Simulation summary

With r2SCAN meta-GGA, we obtain for amorphous Co64B18P18 (remark: a learned potential made the glass) a ρ of 7.570 g/cm3, an average coordination number of 11.1, an average bond distance of 2.369 Å and a formation energy of -0.144 eV per atom.
Calculations on amorphous Si54B35Y11 oxide with r²SCAN with HSE06's shift (remark: a learned potential made the glass) yield a theoretical Tauc optical gap of 6.74 eV and a n at 633 nm of 1.527.
Calculations on non-crystalline Se-Ge-As (26 at.% Ge and 24 at.% As, balance Se) with r²SCAN+D3 (remark: a learned potential made the glass) yield a theoretical bandgap energy with band tails omitted of 1.49 eV.
With r²SCAN with HSE06's shift, we obtain for non-crystalline indium germanium tin oxide (In₀.₄₅Ge₀.₃Sn₀.₂₅O₁.₇₇₅) (remark: a learned potential made the glass) a n at 633 nm of 2.014.